Relaxed structures from a DFT study of these cases:
- N on Si's site with added H near the interface of SiO2 on Si(001) (model 3)
- N on Si's site near the interface of SiO2 on Si(001) (model 3)

They can include metastable forms and reference structures, such as a clean host or a free molecule. Learned potentials proposed many of the starting structures, and made any amorphous part.

A periodic cell (H7NO69Si132, charge -2), relaxed in r2SCAN:
209
Lattice="10.8886 0 0 0 10.8886 0 0.5359 0.1607 30.0152" pbc="T T T"
O 2.809 8.21 0.13
O 8.313 2.722 0.232
Si 1.659 7.122 0.607
Si 3.926 9.335 0.613
Si 1.283 1.3 0.708
Si 4.397 4.115 0.653
Si 9.143 9.108 0.736
Si 7.246 1.583 0.779
Si 9.425 3.784 0.841
Si 7.454 7.391 0.755
Si 2.811 5.422 1.839
Si 5.573 8.224 1.919
Si 2.826 0.048 1.96
Si 8.317 5.531 1.96
Si 0.092 8.221 1.965
Si 5.674 2.78 2.064
Si 8.299 10.856 2.081
Si 10.926 2.622 2.169
Si 4.22 6.774 3.243
Si 4.224 1.391 3.322
Si 1.484 4.093 3.307
Si 1.456 9.579 3.339
Si 6.983 4.176 3.395
Si 9.714 6.799 3.364
Si 6.837 9.576 3.388
Si 9.627 1.269 3.51
Si 2.852 8.158 4.621
Si 2.852 2.747 4.675
Si 8.29 2.742 4.747
Si 0.159 5.437 4.721
Si 5.552 5.481 4.704
Si 8.274 8.177 4.665
Si 5.529 0.044 4.751
Si 0.14 10.851 4.805
Si 1.517 6.817 6.047
Si 4.174 9.518 6.046
Si 1.501 1.382 6.068
Si 6.91 1.397 6.095
Si 4.206 4.102 6.054
Si 9.679 4.079 6.08
Si 6.926 6.835 6.053
Si 9.625 9.493 6.089
Si 0.135 2.715 7.44
Si 5.557 2.757 7.432
Si 2.861 5.459 7.427
Si 8.293 5.454 7.391
Si 11.012 8.142 7.415
Si 5.559 8.185 7.417
Si 2.83 10.885 7.411
Si 8.277 10.892 7.429
Si 4.195 1.368 8.747
Si 9.647 1.352 8.793
Si 1.501 4.08 8.777
Si 6.942 4.115 8.772
Si 4.217 6.822 8.801
Si 9.657 6.78 8.769
Si 1.465 9.525 8.769
Si 6.909 9.54 8.794
Si 2.86 2.712 10.129
Si 8.283 2.738 10.124
Si 11.017 5.416 10.123
Si 8.288 8.144 10.11
Si 2.834 8.19 10.141
Si 5.528 10.924 10.12
Si 10.995 10.857 10.148
Si 5.603 5.47 10.152
Si 1.505 1.328 11.473
Si 6.889 1.394 11.462
Si 4.242 4.074 11.475
Si 9.665 4.065 11.495
Si 1.469 6.794 11.468
Si 6.96 6.82 11.537
Si 9.624 9.482 11.493
Si 4.192 9.572 11.504
Si 11.039 2.671 12.808
Si 2.897 5.463 12.786
Si 5.635 8.301 12.829
Si 8.157 10.823 12.753
Si 5.565 2.739 12.898
Si 8.369 5.454 12.883
Si 10.921 8.037 12.854
Si 2.813 10.891 12.917
Si 9.58 1.257 14.011
Si 1.541 4.074 14.109
Si 4.268 6.894 14.086
Si 6.96 4.129 14.228
Si 1.407 9.415 14.156
Si 4.194 1.385 14.299
Si 7.015 9.497 14.317
Si 9.521 6.863 14.384
Si 10.592 10.488 15.363
Si 8.345 2.627 15.45
Si 11.053 5.377 15.458
Si 5.892 5.877 15.452
Si 2.853 8.134 15.516
Si 3.038 2.99 15.58
Si 5.573 10.884 15.593
O 0.535 0.439 16.512
Si 7.738 7.261 16.451
Si 10.079 3.619 16.661
Si 4.279 4.692 16.712
Si 8.95 9.34 16.748
H 8.527 6.018 16.79
Si 1.75 6.497 16.803
Si 7.232 1.109 16.876
O 2.248 2.354 16.908
Si 4.308 9.367 16.898
Si 0.703 1.899 17.181
O 3.015 5.569 17.328
O 8.182 10.724 17.341
H 3.454 10.155 17.842
O 4.999 3.939 17.968
H 9.647 4.023 18.02
O 0.978 7.071 18.13
O 9.893 8.898 18.077
O 6.861 2.057 18.192
N 7.002 7.331 18.2
Si 5.662 8.318 18.562
O 0.439 1.609 18.75
Si 6.302 3.466 18.783
O 7.409 4.654 18.862
Si 10.537 7.634 18.853
O 9.449 6.443 19.048
Si 7.838 6.206 19.197
O 6.037 9.734 19.358
O 4.777 7.48 19.683
Si 10.879 1.309 20.238
O 5.767 3.188 20.286
O 11.046 8.145 20.32
O 9.266 1.171 20.501
O 4.666 0.812 20.695
O 0.637 10.78 20.721
O 7.613 6.396 20.813
Si 5.623 10.402 20.764
O 3.183 2.93 20.99
Si 4.686 2.368 21.146
O 0.522 2.558 21.093
Si 4.523 7.706 21.256
Si 10.883 9.408 21.293
O 6.98 10.915 21.481
Si 8.564 0.212 21.612
O 1.558 4.924 21.558
O 2.997 7.266 21.578
O 4.826 9.264 21.623
O 9.293 9.656 21.557
Si 1.785 3.306 21.729
O 5.476 6.79 22.195
Si 6.965 6.173 22.257
Si 2.316 6.064 22.409
O 5.194 2.548 22.686
O 6.946 4.6 22.678
O 0.716 9.111 22.709
O 8.824 0.864 23.073
O 3.492 5.248 23.172
O 1.758 2.789 23.259
O 7.747 6.988 23.428
O 1.349 6.696 23.538
Si 6.186 3.476 23.563
H 2.223 3.273 23.947
Si 0.668 8.101 23.953
O 7.213 2.512 24.358
O 10.049 7.788 24.383
Si 8.117 1.178 24.477
O 5.332 4.268 24.698
Si 3.962 5.108 24.695
Si 8.606 7.229 24.764
O 7.213 10.783 24.937
O 1.424 8.764 25.206
O 2.765 4.25 25.384
O 4.132 6.561 25.363
O 9.316 1.461 25.529
O 8.738 5.805 25.545
O 7.954 8.348 25.752
O 5.441 8.853 25.765
Si 6.898 9.559 25.955
H 2.919 10.655 25.957
O 0.752 2.715 26.195
Si 2.178 9.484 26.433
Si 4.558 7.672 26.455
Si 10.149 2.244 26.659
Si 2.034 3.581 26.654
O 9.343 3.609 27.024
Si 8.967 5.189 27.021
O 3.23 8.387 27.048
O 3.117 2.614 27.359
O 5.269 4.188 27.439
O 6.945 10.203 27.446
O 1.095 9.972 27.537
O 1.64 4.792 27.634
O 5.404 6.869 27.593
O 5.391 1.473 27.724
O 10.181 6.035 27.714
O 7.596 5.369 27.849
O 10.341 1.188 27.879
Si 4.572 2.834 28.023
Si 6.017 5.465 28.133
Si 6.147 0.252 28.495
Si 0.574 5.543 28.583
Si 11.025 10.768 28.569
O 9.922 9.738 29.167
O 1.361 6.757 29.294
H 7.712 7.322 29.333
O 5.071 10.216 29.277
O 7.198 0.944 29.493
O 4.426 3.11 29.611
O 10.908 4.457 29.629
H 2.336 2.402 29.726
O 5.771 5.359 29.734
O 0.964 0.343 29.871

A periodic cell (H7NO69Si132, charge -2), relaxed in r2SCAN:
209
Lattice="10.8886 0 0 0 10.8886 0 0.5359 0.1607 30.0152" pbc="T T T"
O 2.814 8.198 0.131
O 8.325 2.71 0.237
Si 1.662 7.111 0.605
Si 3.931 9.323 0.61
Si 1.286 1.285 0.709
Si 4.398 4.109 0.658
Si 7.459 7.378 0.747
Si 9.147 9.095 0.73
Si 7.252 1.574 0.777
Si 9.439 3.771 0.84
Si 2.814 5.414 1.844
Si 5.581 8.212 1.913
Si 2.835 0.037 1.957
Si 8.328 5.522 1.951
Si 0.096 8.212 1.962
Si 5.683 2.773 2.062
Si 8.307 10.843 2.077
Si 0.049 2.611 2.172
Si 4.229 6.766 3.24
Si 4.234 1.381 3.318
Si 1.492 4.084 3.311
Si 1.465 9.569 3.334
Si 6.997 4.168 3.387
Si 9.721 6.787 3.36
Si 6.846 9.562 3.384
Si 9.637 1.255 3.506
Si 2.862 8.151 4.615
Si 5.54 0.033 4.744
Si 2.863 2.736 4.674
Si 8.302 2.733 4.736
Si 0.167 5.429 4.719
Si 5.566 5.472 4.697
Si 8.282 8.162 4.664
Si 0.153 10.841 4.801
Si 4.222 4.095 6.044
Si 1.528 6.811 6.039
Si 4.185 9.51 6.041
Si 1.514 1.371 6.068
Si 6.924 1.389 6.081
Si 9.689 4.066 6.073
Si 6.937 6.817 6.056
Si 9.633 9.484 6.081
Si 0.147 2.707 7.436
Si 5.571 2.746 7.419
Si 8.305 5.431 7.394
Si 2.874 5.452 7.412
Si 0.131 8.135 7.405
Si 5.569 8.176 7.411
Si 2.849 10.878 7.412
Si 8.294 10.891 7.415
Si 4.213 1.37 8.744
Si 9.664 1.341 8.792
Si 1.521 4.073 8.761
Si 6.956 4.083 8.777
Si 4.223 6.813 8.792
Si 9.672 6.769 8.758
Si 1.469 9.521 8.759
Si 6.924 9.541 8.769
Si 2.866 2.708 10.123
Si 8.3 2.705 10.145
Si 5.606 5.446 10.131
Si 11.041 5.407 10.107
Si 2.826 8.181 10.126
Si 8.309 8.156 10.076
Si 5.559 10.924 10.105
Si 11.025 10.864 10.153
Si 1.509 1.354 11.495
Si 6.915 1.35 11.502
Si 9.714 4.042 11.477
Si 4.25 4.06 11.469
Si 1.49 6.769 11.474
Si 6.97 6.827 11.468
Si 9.643 9.482 11.476
Si 4.165 9.603 11.452
Si 5.554 8.248 12.719
Si 2.917 5.444 12.801
Si 8.361 5.43 12.783
Si 10.975 8.077 12.834
Si 8.276 10.844 12.804
Si 5.585 2.735 12.888
Si 11.028 2.654 12.862
Si 2.843 10.923 12.919
Si 1.571 4.063 14.138
Si 4.279 6.885 14.096
Si 9.515 1.372 14.155
Si 6.971 4.173 14.158
Si 1.447 9.443 14.151
Si 6.885 9.505 14.168
Si 4.24 1.394 14.33
Si 9.613 6.756 14.272
Si 10.701 10.623 15.332
Si 6.003 5.951 15.435
Si 11.126 5.387 15.521
Si 7.851 7.808 15.545
Si 2.905 8.182 15.502
Si 3.129 3.046 15.639
Si 5.619 10.885 15.647
Si 8.18 2.962 15.774
O 0.811 0.578 16.341
H 7.425 3.973 16.722
Si 10.171 3.655 16.77
Si 4.404 4.777 16.753
Si 1.829 6.566 16.815
Si 9.1 9.48 16.786
Si 4.363 9.358 16.924
Si 7.253 1.169 16.96
O 2.365 2.493 17.024
Si 0.83 1.947 17.196
O 3.104 5.64 17.308
O 8.262 10.798 17.346
H 3.472 10.187 17.794
O 5.077 4.023 18.018
O 1.039 7.113 18.136
O 9.949 8.9 18.061
H 9.889 4.109 18.154
O 6.814 1.994 18.328
N 6.973 7.306 18.443
Si 5.683 8.296 18.621
O 0.453 1.455 18.692
Si 6.36 3.487 18.851
O 9.485 6.425 18.944
Si 10.563 7.617 18.851
O 7.494 4.624 19.057
Si 7.878 6.22 19.292
O 5.997 9.774 19.36
O 4.548 7.62 19.636
Si 10.905 1.278 20.213
O 5.746 3.192 20.329
O 11.029 8.143 20.323
O 9.295 1.155 20.486
O 4.649 0.796 20.769
Si 5.631 10.4 20.793
O 0.66 10.772 20.764
O 0.547 2.587 20.974
O 3.186 2.924 21.032
O 7.891 6.354 20.955
Si 4.687 2.358 21.189
Si 4.507 7.714 21.234
Si 10.89 9.396 21.317
O 1.58 4.951 21.525
O 6.998 10.937 21.478
Si 8.58 0.223 21.613
O 9.306 9.664 21.584
Si 1.768 3.328 21.698
O 2.999 7.308 21.679
O 4.908 9.233 21.684
O 5.507 6.686 21.989
Si 7.002 6.138 22.259
Si 2.321 6.061 22.431
O 5.189 2.536 22.734
O 6.969 4.569 22.71
O 0.723 9.069 22.727
O 8.835 0.892 23.07
O 1.637 2.83 23.23
O 3.497 5.228 23.18
O 7.575 6.984 23.535
Si 6.195 3.462 23.593
O 1.327 6.643 23.569
H 2.14 3.27 23.921
Si 0.621 8.042 23.956
O 9.977 7.731 24.288
O 7.21 2.494 24.403
Si 8.126 1.166 24.481
O 5.342 4.264 24.725
Si 3.965 5.088 24.701
Si 8.555 7.208 24.782
O 7.237 10.754 24.928
O 1.308 8.682 25.263
O 2.769 4.219 25.381
O 4.123 6.546 25.366
O 9.321 1.436 25.544
O 8.732 5.788 25.566
O 7.984 8.341 25.808
O 5.46 8.834 25.764
H 2.85 10.602 25.848
Si 6.914 9.546 25.96
O 0.748 2.701 26.198
Si 4.559 7.664 26.445
Si 2.14 9.449 26.409
Si 10.148 2.23 26.667
Si 2.028 3.57 26.651
O 9.342 3.593 27.04
Si 8.957 5.171 27.036
O 3.228 8.388 27.024
O 3.1 2.607 27.381
O 6.943 10.21 27.444
O 5.247 4.184 27.453
O 1.63 4.795 27.616
O 5.395 6.863 27.596
O 1.119 9.98 27.554
O 5.38 1.471 27.734
O 10.162 6.019 27.744
O 10.348 1.183 27.896
O 7.583 5.345 27.863
Si 4.558 2.829 28.035
Si 6.004 5.459 28.137
Si 6.144 0.251 28.494
Si 0.574 5.53 28.584
Si 11.031 10.76 28.576
O 9.928 9.721 29.163
O 1.364 6.743 29.296
H 7.716 7.308 29.326
O 5.074 10.207 29.279
O 7.196 0.94 29.496
O 4.42 3.1 29.625
O 10.936 4.434 29.636
H 2.332 2.377 29.717
O 5.76 5.359 29.741
O 0.951 0.325 29.896

A periodic cell (H7NO69Si132), relaxed in r2SCAN:
209
Lattice="10.8886 0 0 0 10.8886 0 0.5359 0.1607 30.0152" pbc="T T T"
O 8.305 2.691 0.245
O 2.797 8.182 0.162
Si 4.38 4.095 0.632
Si 1.643 7.088 0.612
Si 3.921 9.305 0.627
Si 1.281 1.275 0.724
Si 9.125 9.097 0.731
Si 7.231 1.553 0.776
Si 9.424 3.765 0.816
Si 7.436 7.371 0.762
Si 2.795 5.391 1.852
Si 5.559 8.192 1.946
Si 2.815 0.017 1.979
Si 8.304 5.505 1.959
Si 0.065 8.191 1.968
Si 5.648 2.753 2.057
Si 8.273 10.826 2.099
Si 10.909 2.603 2.173
Si 4.203 1.367 3.343
Si 1.46 4.067 3.33
Si 4.194 6.743 3.263
Si 1.429 9.548 3.349
Si 6.958 4.147 3.394
Si 9.683 6.773 3.383
Si 6.815 9.544 3.42
Si 9.603 1.25 3.517
Si 2.817 8.125 4.639
Si 2.819 2.712 4.706
Si 0.124 5.407 4.746
Si 5.521 5.439 4.72
Si 8.241 8.138 4.71
Si 8.255 2.712 4.758
Si 0.108 10.822 4.818
Si 5.498 10.902 4.78
Si 1.46 1.345 6.104
Si 6.881 1.368 6.121
Si 9.635 4.043 6.108
Si 4.172 4.071 6.086
Si 1.48 6.79 6.075
Si 6.876 6.783 6.094
Si 4.132 9.483 6.074
Si 9.595 9.473 6.122
Si 8.236 5.394 7.441
Si 5.518 2.717 7.466
Si 10.971 2.675 7.479
Si 2.815 5.428 7.459
Si 5.5 8.138 7.455
Si 10.974 8.114 7.451
Si 2.784 10.84 7.452
Si 8.241 10.868 7.469
Si 4.155 1.326 8.778
Si 1.447 4.05 8.805
Si 6.887 4.047 8.849
Si 9.597 6.751 8.786
Si 1.417 9.489 8.834
Si 6.866 9.497 8.809
Si 9.599 1.322 8.866
Si 4.149 6.787 8.862
Si 2.808 2.672 10.144
Si 10.937 5.385 10.138
Si 8.238 8.112 10.139
Si 5.487 10.86 10.142
Si 8.22 2.669 10.245
Si 5.537 5.424 10.205
Si 2.756 8.144 10.233
Si 10.948 10.823 10.224
Si 1.466 1.319 11.523
Si 4.167 4.021 11.511
Si 1.339 6.736 11.54
Si 6.819 1.258 11.57
Si 9.61 4.07 11.562
Si 6.906 6.797 11.564
Si 9.56 9.425 11.561
Si 4.143 9.555 11.554
Si 10.991 2.671 12.848
Si 2.756 5.371 12.806
Si 5.469 2.643 12.92
Si 5.539 8.209 12.87
Si 8.132 10.706 12.916
Si 8.267 5.447 12.958
Si 10.824 8.017 12.974
Si 2.786 10.888 12.967
Si 9.558 1.251 14.048
Si 4.111 6.812 14.046
Si 1.447 4.041 14.226
Si 6.899 4.003 14.192
Si 1.392 9.392 14.17
Si 4.126 1.374 14.408
Si 6.807 9.416 14.479
Si 9.454 6.768 14.564
Si 5.617 5.59 15.313
Si 10.809 10.695 15.393
Si 8.358 2.657 15.466
Si 2.838 8.13 15.517
Si 11.029 5.376 15.644
Si 2.976 2.997 15.716
H 6.622 6.607 15.773
Si 5.538 10.949 15.765
O 0.983 0.804 16.154
Si 7.982 8.062 16.204
Si 10.04 3.615 16.802
Si 4.168 4.668 16.82
Si 1.756 6.577 16.884
Si 4.229 9.39 16.93
Si 7.274 1.247 16.956
Si 9.326 9.776 17.006
Si 0.776 1.985 17.243
O 2.282 2.609 17.202
O 2.985 5.631 17.424
O 8.359 0.134 17.5
N 7.196 7.586 17.88
H 3.344 10.081 17.917
O 4.938 4.002 18.071
O 6.895 2.245 18.2
H 9.554 3.967 18.155
O 1.079 7.271 18.189
O 10.111 9.188 18.325
Si 5.777 8.436 18.418
O 11.21 1.239 18.594
O 7.378 4.902 18.623
Si 6.338 3.654 18.782
O 9.511 6.618 18.815
Si 10.646 7.783 18.95
Si 7.901 6.409 19.011
O 6.125 9.864 19.191
O 5.086 7.482 19.572
Si 10.967 1.262 20.181
O 5.95 3.391 20.318
O 11.084 8.12 20.473
O 4.838 0.97 20.56
O 9.379 1.226 20.557
O 7.688 6.523 20.638
Si 5.716 10.506 20.628
O 0.756 2.62 20.701
O 0.734 10.786 20.777
O 3.361 3.062 20.927
Si 4.853 2.499 21.112
Si 4.676 7.763 21.126
O 1.664 5.003 21.402
O 3.157 7.274 21.391
O 4.868 9.355 21.409
Si 10.953 9.445 21.399
O 7.071 10.93 21.383
Si 1.896 3.385 21.544
Si 8.633 0.261 21.636
O 9.364 9.706 21.599
Si 7.111 6.272 22.147
O 5.633 6.926 22.123
Si 2.438 6.122 22.277
O 7.05 4.707 22.605
O 5.343 2.618 22.653
O 0.766 9.201 22.82
O 1.709 2.832 23.046
O 8.811 0.911 23.094
O 3.578 5.299 23.087
O 7.958 7.051 23.29
O 1.479 6.77 23.396
Si 6.298 3.595 23.533
H 2.136 3.268 23.791
Si 0.781 8.097 23.99
O 7.308 2.64 24.361
Si 8.113 1.241 24.501
O 10.196 7.696 24.454
O 5.403 4.379 24.637
Si 3.984 5.142 24.635
Si 8.685 7.261 24.721
O 7.15 10.882 24.941
O 2.797 4.229 25.285
O 1.556 8.702 25.25
O 4.084 6.578 25.351
O 8.674 5.851 25.544
O 9.322 1.44 25.554
O 8.019 8.45 25.61
O 5.482 8.82 25.714
Si 6.906 9.592 25.907
H 2.942 10.672 26.02
O 0.779 2.707 26.117
Si 4.594 7.662 26.44
Si 2.24 9.474 26.49
Si 10.19 2.248 26.64
Si 2.056 3.585 26.575
O 9.392 3.626 26.976
Si 8.973 5.197 26.998
O 3.32 8.409 27.111
O 3.127 2.627 27.309
O 5.308 4.144 27.418
O 6.937 10.175 27.427
O 5.458 6.828 27.54
O 1.631 4.788 27.56
O 1.113 9.931 27.567
O 5.367 1.43 27.735
O 10.19 6.044 27.688
O 10.413 1.205 27.872
O 7.627 5.323 27.876
Si 4.573 2.812 28.002
Si 6.04 5.428 28.115
Si 6.144 0.215 28.491
Si 0.579 5.519 28.544
Si 11.041 10.761 28.573
O 9.911 9.755 29.175
O 1.377 6.709 29.291
H 7.674 7.3 29.345
O 5.088 10.174 29.301
O 7.199 0.914 29.488
O 4.404 3.099 29.589
O 10.899 4.432 29.593
H 2.342 2.379 29.748
O 5.75 5.342 29.717
O 0.967 0.314 29.895

A periodic cell (H7NO69Si132, charge +2), relaxed in r2SCAN:
209
Lattice="10.8886 0 0 0 10.8886 0 0.5359 0.1607 30.0152" pbc="T T T"
O 8.322 2.664 0.244
O 2.815 8.151 0.165
Si 4.381 4.09 0.608
Si 1.657 7.062 0.605
Si 3.929 9.277 0.633
Si 1.285 1.23 0.701
Si 9.129 9.066 0.725
Si 7.236 1.531 0.757
Si 9.441 3.732 0.82
Si 7.446 7.336 0.755
Si 2.811 5.373 1.856
Si 5.576 8.163 1.945
Si 5.66 2.742 2.035
Si 8.321 5.477 1.957
Si 0.079 8.171 1.959
Si 2.824 10.881 1.977
Si 8.282 10.802 2.09
Si 0.043 2.563 2.167
Si 4.226 1.348 3.322
Si 1.482 4.036 3.319
Si 4.215 6.72 3.262
Si 1.446 9.523 3.342
Si 6.975 4.121 3.383
Si 9.708 6.748 3.371
Si 6.836 9.516 3.414
Si 9.619 1.22 3.508
Si 2.843 8.108 4.636
Si 2.849 2.69 4.697
Si 0.153 5.384 4.733
Si 5.55 5.421 4.718
Si 8.275 8.113 4.7
Si 8.279 2.691 4.751
Si 0.131 10.798 4.814
Si 5.524 10.886 4.765
Si 1.496 1.319 6.091
Si 6.909 1.345 6.111
Si 4.208 4.044 6.076
Si 9.669 4.022 6.093
Si 1.512 6.766 6.062
Si 6.92 6.758 6.087
Si 9.626 9.446 6.117
Si 4.167 9.468 6.062
Si 2.856 5.412 7.445
Si 8.279 5.367 7.439
Si 5.554 8.132 7.435
Si 11.015 8.093 7.443
Si 2.827 10.827 7.449
Si 5.552 2.694 7.464
Si 11.011 2.659 7.464
Si 8.274 10.847 7.458
Si 4.193 1.311 8.787
Si 9.65 1.297 8.839
Si 1.499 4.025 8.79
Si 6.935 4.012 8.847
Si 9.641 6.733 8.777
Si 4.219 6.762 8.823
Si 1.468 9.466 8.821
Si 6.899 9.495 8.811
Si 10.996 5.372 10.126
Si 8.281 8.102 10.121
Si 8.263 2.612 10.238
Si 2.855 2.667 10.159
Si 5.584 5.401 10.187
Si 2.857 8.139 10.192
Si 11.004 10.819 10.203
Si 5.53 10.862 10.166
Si 1.519 1.297 11.527
Si 4.242 4 11.523
Si 9.69 4.004 11.515
Si 1.501 6.686 11.466
Si 6.936 6.796 11.532
Si 9.607 9.43 11.52
Si 6.872 1.228 11.621
Si 4.194 9.544 11.574
Si 2.854 5.35 12.841
Si 11.02 8.07 12.816
Si 11.045 2.639 12.866
Si 8.277 5.379 12.862
Si 5.582 8.185 12.89
Si 5.543 2.662 12.974
Si 8.176 10.634 12.961
Si 2.847 10.901 12.995
Si 9.55 1.258 14.051
Si 9.883 6.509 14.082
Si 4.183 6.801 14.108
Si 1.575 3.958 14.233
Si 1.45 9.4 14.199
Si 6.929 4.078 14.272
Si 4.209 1.367 14.457
Si 6.86 9.304 14.56
Si 10.886 10.793 15.378
Si 8.372 2.671 15.49
Si 5.743 5.732 15.47
Si 2.884 8.148 15.539
Si 11.15 5.335 15.616
Si 3.071 2.98 15.832
Si 5.6 10.894 15.799
O 1.086 1.007 15.988
H 8.599 6.893 16.098
Si 7.202 7.413 16.292
Si 10.032 3.679 16.82
Si 4.207 4.736 16.898
Si 1.769 6.621 16.888
Si 7.26 1.28 16.983
Si 4.203 9.431 16.992
Si 0.79 2.059 17.182
O 2.303 2.617 17.334
O 2.984 5.683 17.456
Si 9.876 10.531 17.497
O 8.38 0.224 17.615
H 3.273 10.19 17.884
O 0.961 7.281 18.137
N 6.982 7.535 18.056
O 6.813 2.281 18.183
O 4.909 4.108 18.206
H 9.595 4.065 18.179
O 10.918 0.925 18.352
O 10.019 9.198 18.364
Si 5.613 8.445 18.59
O 7.382 4.87 18.741
Si 6.3 3.657 18.87
O 9.395 6.664 18.884
Si 10.568 7.773 18.972
Si 7.803 6.401 19.147
O 6.034 9.847 19.333
O 4.867 7.507 19.694
Si 10.903 1.172 20.079
O 0.822 2.55 20.222
O 5.94 3.294 20.385
O 9.358 1.201 20.546
O 11.046 8.103 20.475
O 4.757 0.913 20.691
O 7.572 6.543 20.745
O 0.72 10.736 20.662
Si 5.656 10.469 20.788
O 3.326 3.052 20.871
Si 4.791 2.462 21.172
Si 1.801 3.342 21.306
O 1.568 4.962 21.267
Si 4.535 7.742 21.273
Si 10.96 9.423 21.413
O 3.004 7.285 21.498
O 7.054 10.912 21.452
O 4.833 9.316 21.588
O 9.387 9.736 21.646
Si 8.613 0.267 21.696
Si 6.983 6.233 22.248
O 5.479 6.824 22.202
Si 2.276 6.05 22.264
O 6.984 4.655 22.64
O 5.223 2.609 22.717
O 1.374 2.675 22.711
O 0.832 9.183 22.794
O 8.791 0.981 23.111
O 3.398 5.208 23.064
O 1.246 6.658 23.342
O 7.792 7.037 23.381
H 1.712 3.014 23.547
Si 6.208 3.57 23.587
Si 0.698 8.054 23.957
O 10.056 7.823 24.328
O 7.203 2.601 24.411
Si 8.055 1.226 24.535
O 5.307 4.406 24.634
Si 3.857 5.113 24.613
Si 8.623 7.263 24.753
O 7.131 10.82 24.903
O 1.481 8.565 25.247
O 2.707 4.171 25.261
O 3.96 6.572 25.29
O 8.754 5.844 25.538
O 9.247 1.426 25.598
O 7.965 8.403 25.697
O 5.431 8.787 25.668
Si 6.849 9.558 25.906
H 2.833 10.607 25.884
O 0.73 2.651 26.102
Si 4.524 7.634 26.387
Si 2.169 9.423 26.438
Si 2 3.542 26.568
Si 10.145 2.226 26.669
O 9.379 3.62 27.007
Si 8.968 5.193 27.012
O 3.276 8.404 27.08
O 3.08 2.601 27.314
O 5.272 4.109 27.397
O 6.877 10.169 27.408
O 1.577 4.76 27.533
O 5.385 6.786 27.474
O 1.061 9.912 27.517
O 5.323 1.411 27.742
O 7.581 5.331 27.818
O 10.155 6.037 27.752
O 10.38 1.187 27.899
Si 4.528 2.792 27.998
Si 5.995 5.408 28.07
Si 6.117 0.208 28.489
Si 0.57 5.496 28.555
Si 11.023 10.731 28.562
O 9.901 9.721 29.172
O 1.398 6.675 29.288
H 7.68 7.258 29.341
O 5.085 10.161 29.318
O 7.193 0.904 29.468
O 4.375 3.094 29.587
O 10.928 4.401 29.615
H 2.338 2.336 29.726
O 5.728 5.337 29.679
O 0.979 0.26 29.877
